Simulation summary

β-Si3N4(0001) with a mixed termination of 6.0 OH nm⁻² and 6.0 NH nm⁻², etch step (*N)2(*NH)Si(OH) + HF(g) + HF(g) → (*N)(*NH)SiF(OH) + *NH + HF(g) (HF breaking the Si-N back bond (to *N), with a second HF as the proton's relay), A_cell = 1.50 nm² by transition-state theory on rev-vdW-DF2//r2SCAN+rVV10 (remark: r2SCAN+rVV10 missed its lab check on barriers; a higher saddle may lie on the way; the saddle may be that of another motion; the surface is metastable, as it has a lower form) -> log10 k (k in s⁻¹, reaction from the adsorbed state, 25 °C) -8.5, log10 k (k in s⁻¹, reaction from the adsorbed state, 250 °C) 0.5, log10 k (k in s⁻¹, reaction from the adsorbed state, 600 °C) 5.2
hydroxylated α-Al2O3(0001), with 15.3 bridging OH per nm², reaction O-AlMe(OiPr)* + O3 → O-AlMe(OCMe2-OOOH)* (oxidant's insertion; following O-H* + AlMe2(OiPr) → O-AlMe(OiPr)* + CH4; the grafted Al is bonded to one O and one OH of the surface), 1.37 nm² cell by transition-state theory on ωB97M-V//r2SCAN+rVV10 (remark: not checked against measurements; a barrierless path may exist; a higher saddle may lie on the way; a lower path may exist; a spin crossing wasn't calculated; an electron probably moves on adsorption; its electronic state is in doubt; one determinant describes ozone poorly; the surface has already gained unpaired spins) -> log10 of the surface reaction rate constant in s⁻¹, starting from the adsorbed state, at 100 °C -3.6, log10 of the surface reaction rate constant in s⁻¹, starting from the adsorbed state, at 200 °C -0.1, log10 of the surface reaction rate constant in s⁻¹, starting from the adsorbed state, at 300 °C 2.1, log10 of the surface reaction rate constant in s⁻¹, starting from the adsorbed state, at 400 °C 3.7
hydroxylated (101) surface of α-cristobalite SiO2, 4.9 OH nm⁻², all single silanols, reaction O-Co(iPr-amd)* + H2O → O-Co(OH)* + HiPr-amd (co-reactant's ligand exchange; following O-H* + Co(iPr-amd)2 → O-Co(iPr-amd)* + HiPr-amd; the grafted Co is bonded to one O and one OH of the surface; iPr-amd = N,N'-diisopropylacetamidinato), in-plane supercell area 1.63 nm² by transition-state theory on HSE06-D3(BJ)//r2SCAN+rVV10 (remark: r2SCAN+rVV10 missed its lab check on barriers; a lower path may exist; the products lie above the transition state; the reference surface isn't in its lowest form; the reference surface relaxed to a lower form) -> log10 of the surface reaction rate constant in s⁻¹, starting from the adsorbed state, at 100 °C 9.9, log10 of the surface reaction rate constant in s⁻¹, starting from the adsorbed state, at 200 °C 10.5, log10 of the surface reaction rate constant in s⁻¹, starting from the adsorbed state, at 300 °C 10.9, log10 of the surface reaction rate constant in s⁻¹, starting from the adsorbed state, at 400 °C 11.2
uncovered TiN(100) surface, reaction TaCl5 → TaCl4* + Cl* (dissociative adsorption), in-plane supercell area 1.16 nm² by transition-state theory on rev-vdW-DF2//r2SCAN+rVV10 (remark: r2SCAN+rVV10 missed its lab check on barriers) -> log10 of the surface reaction rate constant in s⁻¹, starting from the adsorbed state, at 100 °C -1.2, log10 of the surface reaction rate constant in s⁻¹, starting from the adsorbed state, at 200 °C 1.8, log10 of the surface reaction rate constant in s⁻¹, starting from the adsorbed state, at 300 °C 3.7, log10 of the surface reaction rate constant in s⁻¹, starting from the adsorbed state, at 400 °C 5.0
Si0.5Ge0.5(100), with OH on each dimer's Si and H on its Ge, on alternate sides of the row, etch step (*Ge)(*GeH)(*Si)Si(OH) + HF(g) + HF(g) → (*Ge)(*GeH)(*Si)SiF + HF(g) + H2O(g) (HF replacing OH, with a second HF as the proton's relay), at a site where one Si atom starts bonded to O at 1.66, Si at 2.37, Ge at 2.39, Ge at 2.46 Å, 1.22 nm² cell by transition-state theory on rev-vdW-DF2//r2SCAN+rVV10 (remark: r2SCAN+rVV10 missed its lab check on barriers; one random arrangement of the alloy) -> log10 of the surface reaction rate constant in s⁻¹ at 25 °C, from the adsorbed state 1.0, log10 of the surface reaction rate constant in s⁻¹ at 250 °C, from the adsorbed state 5.5, log10 of the surface reaction rate constant in s⁻¹ at 600 °C, from the adsorbed state 7.9
clean InAs(110), reaction Te (adatom) + As (top layer) → Te (top layer) + As (adatom) (an adatom's exchange into the top layer), 1.57 nm² cell by transition-state theory on HSE06-D3(BJ)//r2SCAN+rVV10 (remark: not checked against measurements) -> log10 k (k in s⁻¹) at 400 °C 7.6, log10 k (k in s⁻¹) at 550 °C 8.5, log10 k (k in s⁻¹) at 700 °C 9.1
Ge(001) 2×1 surface without co-adsorbates, reaction SbH2* → SbH* + H* (decomposition of an adsorbed fragment; the group's H moves to a surface Ge atom that is bonded to its site, and its Sb atom bonds to a surface Ge atom that is bonded to its site) at neighbouring atoms of two dimers in one row (Ge-SbH2 and Ge-H), in-plane supercell area 2.56 nm² by transition-state theory on HSE06-D3(BJ)//r2SCAN+rVV10 (remark: r2SCAN+rVV10 missed its lab check on barriers; a state with two lone dangling bonds may have a lower, spin-polarized form; this method's largest rise lies between other states) -> log10 k (k in s⁻¹) at 300 °C 10.4, log10 k (k in s⁻¹) at 400 °C 10.6, log10 k (k in s⁻¹) at 500 °C 10.8
clean InP(110), reaction Sb (adatom) + P (top layer) → Sb (top layer) + P (adatom) (an adatom's exchange into the top layer), 1.47 nm² cell by transition-state theory on HSE06-D3(BJ)//r2SCAN+rVV10 (remark: not checked against measurements) -> log10 k (k in s⁻¹) at 400 °C 5.3, log10 k (k in s⁻¹) at 550 °C 6.7, log10 k (k in s⁻¹) at 700 °C 7.7